Relaxed structures from a DFT study of the reaction O-H* + TiCp(NMe2)3 → O-Ti(C5H5)(NMe2)2* + HNMe2 (first ligand exchange) on hydroxylated α-Al2O3(0001), with 15.3 bridging OH per nm²

They can include metastable forms, forms that only their symmetry keeps from distorting, and reference structures, such as a clean host or a free molecule. Many lattices were held, and may come from another functional. Learned potentials proposed many of the starting structures, and made any amorphous part.

A slab (49 Al, 9 C, 37 H, 2 N, 84 O and 1 Ti atoms), relaxed in r2SCAN+rVV10 with the first 35 atoms held:
182
Lattice="12.5758 0 0 -6.2879 10.891 0 0 0 27.5" pbc="T T F"
Al 0.001 0 6
Al 8.085 1.556 6
Al 3.594 3.112 6
Al -0.897 4.668 6
Al 7.187 6.224 6
Al 2.696 7.78 6
Al -1.796 9.335 6
O 11.002 0.59 6.137
O 1.299 1.069 6.137
O 3.871 1.453 6.137
O 6.511 2.146 6.137
O 9.383 2.625 6.137
O -0.621 3.009 6.137
O 2.019 3.702 6.137
O 4.892 4.181 6.137
O 7.464 4.565 6.137
O -2.472 5.258 6.137
O 0.401 5.737 6.137
O 2.972 6.121 6.137
O 5.612 6.814 6.137
O -4.091 7.293 6.137
O -1.519 7.677 6.137
O 1.121 8.369 6.137
O 3.994 8.848 6.137
O 6.565 9.233 6.137
O -3.37 9.925 6.137
O -0.498 10.404 6.137
O 2.074 10.788 6.137
Al 5.39 1.038 7.002
Al 0.899 2.594 7.002
Al 8.984 4.149 7.002
Al 4.492 5.705 7.002
Al 0.001 7.261 7.002
Al -4.49 8.817 7.002
Al 3.594 10.373 7.002
Al 2.696 0.517 7.276
Al 10.779 2.074 7.277
Al 6.29 3.632 7.279
Al 1.798 5.191 7.28
Al -2.695 6.743 7.278
Al 5.389 8.298 7.284
Al 0.9 9.855 7.281
O 4.278 0.067 8.278
O 6.789 0.561 8.277
O 9.602 0.933 8.276
O -0.215 1.621 8.281
O 2.298 2.111 8.27
O 5.11 2.486 8.272
O 7.872 3.179 8.279
O 10.384 3.67 8.274
O 0.617 4.044 8.276
O 3.373 4.736 8.289
O 5.889 5.227 8.273
O 8.701 5.6 8.276
O -1.112 6.291 8.276
O 1.402 6.787 8.283
O 4.199 7.148 8.294
O 6.968 7.846 8.277
O -3.094 8.339 8.274
O -0.28 8.712 8.281
O 2.474 9.403 8.286
O 4.989 9.894 8.275
O -4.774 10.267 8.275
Al 3.601 3.102 9.139
Al -0.895 4.668 9.139
Al 7.184 6.222 9.148
Al 8.092 1.556 9.151
Al 2.692 7.791 9.184
Al -1.798 9.336 9.153
Al 6.288 10.882 9.151
Al 5.398 1.035 9.607
Al 0.893 2.578 9.595
Al 8.982 4.152 9.604
Al 4.483 5.708 9.615
Al -0.001 7.272 9.604
Al -4.493 8.821 9.607
Al 3.592 10.37 9.613
O 2.205 3.558 10.446
O 4.714 4.069 10.447
O -1.526 7.904 10.45
O 8.36 0.132 10.455
O 11.189 0.482 10.467
O 1.116 0.96 10.459
O 3.879 1.675 10.457
O 6.702 2.04 10.461
O 9.206 2.527 10.464
O -0.608 3.243 10.463
O 7.466 4.793 10.457
O -2.281 5.149 10.453
O 0.232 5.648 10.458
O 2.936 6.341 10.511
O 5.793 6.698 10.464
O 8.295 7.188 10.453
O 1.3 8.233 10.502
O 3.8 8.738 10.459
O 6.564 9.458 10.455
O -3.182 9.817 10.461
O -0.681 10.297 10.461
Al 1.81 5.118 11.326
Al 2.702 0.518 11.381
Al 10.79 2.083 11.387
Al 6.301 3.634 11.38
Al -2.701 6.752 11.367
Al 5.378 8.298 11.386
Al 0.902 9.858 11.387
Al 12.561 0.021 11.716
Al 8.07 1.579 11.719
Al 3.6 3.125 11.703
Al -0.917 4.703 11.697
Al 7.162 6.25 11.717
Al -1.805 9.361 11.727
Al 2.645 7.769 11.808
O 3.178 4.669 12.537
O 6.925 0.461 12.588
H 4.837 0.595 12.648
O 9.616 1.114 12.564
O -0.409 1.551 12.621
O 2.454 2.018 12.602
O 5.126 2.663 12.564
O 7.673 3.104 12.622
O -2.015 3.569 12.613
H 8.426 3.721 12.644
O 0.631 4.335 12.572
O 6.052 5.11 12.606
H 3.895 5.324 12.603
O 8.714 5.772 12.556
O -1.311 6.237 12.579
H -0.589 6.892 12.559
O 4.242 7.335 12.551
O 6.781 7.776 12.614
O -2.954 8.233 12.582
H 7.542 8.383 12.616
O -0.263 8.889 12.553
O 2.285 9.367 12.576
O 5.16 9.781 12.602
H 3.039 9.982 12.583
O -4.759 10.449 12.562
O -2.219 10.886 12.622
H 0.364 2.14 12.662
O 1.665 6.817 13.087
H 0.76 4.889 13.35
H 7.241 0.163 13.445
H 2.852 1.712 13.423
H -1.581 3.271 13.419
H 6.465 4.818 13.424
H -2.608 7.992 13.445
H 5.578 9.442 13.4
H 9.766 1.377 13.473
H 5.294 2.926 13.469
H 8.872 6.046 13.46
H 4.257 7.609 13.48
H -0.009 8.94 13.487
H -4.597 10.697 13.473
H 2.081 3.96 14.357
H -1.148 7.08 14.537
H 4.004 10.127 14.623
Ti 1.869 7.045 14.902
H 2.278 9.913 14.898
C 1.996 4.601 15.219
H -1.689 8.635 15.237
N 3.436 8.189 15.287
C 3.263 9.64 15.269
C -1.006 7.776 15.366
H 5.532 8.444 15.377
H -0.202 4.827 15.519
N 0.371 8.228 15.451
H 4.122 5.03 15.635
C 0.81 5.064 15.827
C 3.083 5.185 15.893
H 4.97 6.854 15.878
C 4.721 7.913 15.904
H -1.321 7.264 16.293
H 3.389 10.048 16.286
H 0.004 10.015 16.518
C 0.499 9.04 16.652
C 1.171 5.889 16.923
H 1.539 9.223 16.915
C 2.573 5.964 16.966
H 4.754 8.256 16.952
H 0.017 8.557 17.519
H 0.486 6.394 17.589
H 3.153 6.544 17.67

A slab (49 Al, 9 C, 37 H, 2 N, 84 O and 1 Ti atoms), relaxed in r2SCAN+rVV10 with the first 35 atoms held:
182
Lattice="12.5758 0 0 -6.2879 10.891 0 0 0 27.5" pbc="T T F"
Al 0.001 0 6
Al 8.085 1.556 6
Al 3.594 3.112 6
Al -0.897 4.668 6
Al 7.187 6.224 6
Al 2.696 7.78 6
Al -1.796 9.335 6
O 11.002 0.59 6.137
O 1.299 1.069 6.137
O 3.871 1.453 6.137
O 6.511 2.146 6.137
O 9.383 2.625 6.137
O -0.621 3.009 6.137
O 2.019 3.702 6.137
O 4.892 4.181 6.137
O 7.464 4.565 6.137
O -2.472 5.258 6.137
O 0.401 5.737 6.137
O 2.972 6.121 6.137
O 5.612 6.814 6.137
O -4.091 7.293 6.137
O -1.519 7.677 6.137
O 1.121 8.369 6.137
O 3.994 8.848 6.137
O 6.565 9.233 6.137
O -3.37 9.925 6.137
O -0.498 10.404 6.137
O 2.074 10.789 6.137
Al 5.391 1.038 7.002
Al 0.899 2.594 7.002
Al 8.984 4.149 7.002
Al 4.492 5.705 7.002
Al 0.001 7.261 7.002
Al -4.491 8.817 7.002
Al 3.594 10.373 7.002
Al 2.695 0.519 7.277
Al 10.78 2.074 7.278
Al 6.289 3.631 7.278
Al 1.798 5.188 7.281
Al -2.695 6.742 7.278
Al 5.39 8.299 7.281
Al 0.899 9.855 7.279
O 4.277 0.067 8.275
O 6.789 0.56 8.275
O 9.599 0.93 8.276
O -0.214 1.622 8.278
O 2.297 2.115 8.275
O 5.107 2.488 8.277
O 7.87 3.178 8.277
O 10.381 3.671 8.274
O 0.618 4.046 8.279
O 3.377 4.736 8.281
O 5.888 5.225 8.272
O 8.701 5.599 8.275
O -1.111 6.289 8.282
O 1.397 6.785 8.282
O 4.203 7.152 8.285
O 6.971 7.846 8.275
O -3.092 8.338 8.273
O -0.28 8.71 8.279
O 2.474 9.401 8.282
O 4.99 9.893 8.276
O -4.775 10.268 8.276
Al 8.089 1.555 9.148
Al 3.595 3.111 9.147
Al -0.897 4.663 9.148
Al 7.185 6.221 9.144
Al -1.794 9.335 9.143
Al 2.693 7.782 9.162
Al -6.287 10.89 9.151
Al 5.391 1.038 9.604
Al 0.9 2.593 9.606
Al 8.984 4.15 9.604
Al 4.483 5.71 9.612
Al -0.001 7.26 9.61
Al -4.495 8.818 9.605
Al 3.592 10.369 9.61
O -0.622 3.235 10.449
O 5.805 6.7 10.449
O 8.361 0.122 10.461
O 11.188 0.479 10.461
O 1.113 0.965 10.463
O 3.872 1.674 10.458
O 6.7 2.034 10.459
O 9.198 2.52 10.459
O 2.214 3.583 10.461
O 4.706 4.076 10.462
O 7.467 4.789 10.454
O -2.281 5.145 10.46
O 0.225 5.64 10.484
O 2.939 6.332 10.478
O 8.301 7.186 10.454
O -1.522 7.902 10.457
O 1.297 8.246 10.493
O 3.797 8.736 10.457
O 6.564 9.458 10.458
O -3.184 9.817 10.453
O -0.681 10.3 10.455
Al 2.695 0.515 11.381
Al 10.784 2.076 11.378
Al 6.295 3.63 11.37
Al 1.805 5.168 11.4
Al -2.697 6.74 11.375
Al 5.39 8.3 11.388
Al 0.903 9.857 11.388
Al 12.554 0.018 11.723
Al 8.068 1.578 11.715
Al 3.581 3.117 11.711
Al -0.906 4.687 11.713
Al 7.166 6.249 11.707
Al 2.668 7.778 11.745
Al -1.818 9.357 11.7
O 0.647 4.215 12.53
O 4.242 7.335 12.486
O 6.94 0.449 12.604
H 4.825 0.599 12.636
O 9.609 1.111 12.562
O -0.419 1.548 12.619
O 2.455 1.999 12.612
H 0.341 2.156 12.626
O 5.125 2.652 12.554
O 7.665 3.103 12.618
O -2.034 3.561 12.598
H 8.421 3.716 12.638
O 3.187 4.643 12.625
O 6.044 5.11 12.594
H 3.951 5.247 12.601
O 8.707 5.768 12.559
O -1.319 6.22 12.605
H -0.588 6.862 12.609
O 6.773 7.768 12.618
O -2.959 8.232 12.575
H 7.527 8.384 12.633
O -0.28 8.897 12.566
O 2.284 9.326 12.626
O 5.13 9.788 12.589
H 3.057 9.921 12.629
O -4.765 10.439 12.561
O -2.217 10.874 12.615
O 1.628 6.679 12.828
H 7.321 0.181 13.445
H 2.861 1.697 13.429
H -1.64 3.268 13.424
H 6.464 4.795 13.4
H 4.323 7.158 13.433
H 5.446 9.462 13.435
H 9.777 1.367 13.469
H 5.31 2.887 13.464
H 0.909 4.286 13.456
H 8.869 6.031 13.466
H -2.652 8.004 13.455
H -0.209 9.243 13.459
H -4.603 10.688 13.472
H -0.909 5.095 14.535
Ti 1.861 6.51 14.63
H -1.02 7.763 14.602
H 1.433 8.953 14.748
H 4.163 4.648 15.07
H 5.577 5.719 15.092
H 5.358 8.036 15.143
H -0.457 3.487 15.196
N 3.725 6.705 15.171
C -0.386 4.58 15.342
H 3.764 8.812 15.276
N 1.002 4.993 15.418
C 4.567 5.569 15.501
C -0.393 7.841 15.478
C 0.971 8.312 15.503
C 4.354 7.947 15.591
H -0.897 4.824 16.285
H 1.689 3.322 16.519
C 1.623 4.417 16.601
H 4.673 5.437 16.591
H 4.481 7.991 16.684
H 2.626 4.808 16.766
C -0.74 7.452 16.766
C 1.418 8.178 16.863
H -1.693 7.032 17.062
H 2.383 8.479 17.243
H 1.024 4.658 17.493
C 0.375 7.651 17.614
H 0.414 7.42 18.672
